Simulation summary

crystal, case, method, remark, result
β-Si3N4(0001) with 6.0 OH and 6.0 NH per nm², "reaction O-H* + Ru(C6H6)(chd) → O-Ru(C6H6)(chd·H)* (Ru(C6H6)(chd) = (benzene)(1,3-cyclohexadiene)ruthenium), 1.50 nm² cell", rev-vdW-DF2//r²SCAN+rVV10, r2SCAN+rVV10 missed its lab check on barriers; a lower path may exist; the saddle may be that of another motion; the slab has a lower form, "ETS − EIS, with the adsorbed state as initial state (IS) 0.78 eV; ETS relative to the separated reactants 0.16 eV"
"hydroxylated monoclinic ZrO2(-111), with 4.5 bridging OH per nm², carrying the product of O-H* + Ru(cymene)(chd) → O-Ru(cymene)(chd·H)*", "reaction Ru(cymene)(chd·H)* + H2 → RuH(cymene)* + chd·H2, 1.33 nm² cell", r²SCAN+rVV10, not checked against measurements; a lower path may exist, "ETS − EIS, with the adsorbed state as initial state (IS) 0.80 eV; ETS relative to the separated reactants 0.68 eV"
clean (110) facet of Cu, "reaction MoCl5 → MoCl5* (between the inhibitors) at a full inhibitor layer of butanethiol (bound by BuSH → C4H9S* + ½ H2; 5.6 per nm²), less one molecule per cell,, 1.08 nm² supercell", rev-vdW-DF2//r²SCAN+rVV10, "not checked against measurements; the adsorbed precursor is ionized, so this holds only at about one per cell; the inhibitors move aside, over an unknown barrier; the top may be a constrained point on the way into the layer", "ETS − EIS, with the adsorbed state as initial state (IS) 0.47 eV"
clean (100) surface of TiN, "reaction Mo(CO)6 → Mo(CO)5* + CO* at a full inhibitor layer of 3-hexyne (bound by hexyne → C6H9* + ½ H2; 2.8 per nm²), 1.78 nm² supercell", rev-vdW-DF2//r²SCAN+rVV10, "not checked against measurements; from a constrained structure, not a true saddle; its electronic state is in doubt", "ETS − EIS, with the adsorbed state as initial state (IS) 1.34 eV"
amorphous HfO₂ with 6.7 OH/nm², "reaction ZnEt2 → ZnEt* + Et* (ZnEt2 = diethylzinc), 1.19 nm² supercell", optB88-vdW//r²SCAN+rVV10, r2SCAN+rVV10 missed its lab check on barriers; one patch of a glass that a learned potential made, "ETS − EIS, with the adsorbed state as initial state (IS) 0.73 eV; ETS relative to the separated reactants -0.28 eV"
clean (110) facet of Mo, "reaction MoF6 → MoF6* (between the inhibitors) at a full inhibitor layer of trimethoxy(propyl)silane (bound by Si(nPr)(OMe)3 → SiC5H13O2* + CH2O* + ½ H2; 2.0 per nm²), 1.54 nm² supercell", r²SCAN+rVV10, "not checked against measurements; the adsorbed precursor is ionized, so this holds only at about one per cell; the top may be a constrained point on the way into the layer", "ETS − EIS, with the adsorbed state as initial state (IS) 0.25 eV"
"a-TiO₂/O-Ru(C₆H₆)(chd·H)* with 4.1 OH nm⁻², formed via O-H* + Ru(C₆H₆)(chd) → O-Ru(C₆H₆)(chd·H)*", "reaction Ru(C6H6)(chd·H)* + H2 → RuH(C6H6)* + chd·H2, 1.46 nm² supercell", HSE06-D3(BJ)//r²SCAN+rVV10, not checked against measurements; a lower path may exist; one patch of a glass that a learned potential made, "ETS − EIS, with the adsorbed state as initial state (IS) 1.08 eV; ETS relative to the separated reactants 0.96 eV"
α-cristobalite SiO₂(101) slab terminated with chlorine at 4.9 atoms/nm², "reaction Cl* + RuO4 → RuO4Cl* (bound by one of its O in the place of that Cl), 1.63 nm² supercell", r²SCAN+rVV10, this method missed its lab check on barriers, "ETS − EIS, with the adsorbed state as initial state (IS) 1.33 eV; ETS relative to the separated reactants 0.93 eV"
clean distorted cubic-phase TaN(100), "reaction MoO2Br2 → MoOBr2* + O*, 1.54 nm² supercell", optB88-vdW//r²SCAN+rVV10, r2SCAN+rVV10 missed its lab check on barriers; a higher saddle may lie on the way; its electronic state is in doubt; other bonds change too; the ideal slab's distortion is peculiar to this cell; the saddle may be that of another motion, "ETS − EIS, with the adsorbed state as initial state (IS) 1.08 eV; ETS relative to the separated reactants -4.89 eV"
clean (0001) facet of Co, "reaction Ru(acac)3 → Ru(acac)2* + acac* (Ru(acac)3 = tris(acetylacetonato)ruthenium), 1.47 nm² supercell", optB88-vdW//r²SCAN+rVV10, "r2SCAN+rVV10 missed its lab check on barriers; crowded by its periodic images; from a constrained structure, not a true saddle; the adsorbed molecule has a nearly broken bond", "ETS − EIS, with the adsorbed state as initial state (IS) 0.45 eV"
amorphous Al₂O₃ with 7.2 OH/nm², "reaction C8H11O3Si* + H2 → C8H12O3Si + H* at a full inhibitor layer of trimethoxy(phenyl)silane (bound by SiPh(OMe)3 + H* → SiC8H11O2* + CH4O; 1.8 per nm²), 1.11 nm² supercell", r²SCAN+rVV10, this method missed its lab check on layers' densities and losses; crowded by its periodic images; one patch of a glass that a learned potential made; the slab has a lower form, "ETS − EIS, with the adsorbed state as initial state (IS) 1.86 eV; ETS relative to the separated reactants 1.77 eV"
clean (0001) facet of Ru, "reaction MeSO3H → O3SMe* + H* (by O-H scission; MeSO3H = methanesulfonic acid), 1.01 nm² supercell", r²SCAN+rVV10, "this method missed its lab check on barriers; a lower, reacted state exists", "ETS − EIS, with the adsorbed state as initial state (IS) 0.07 eV"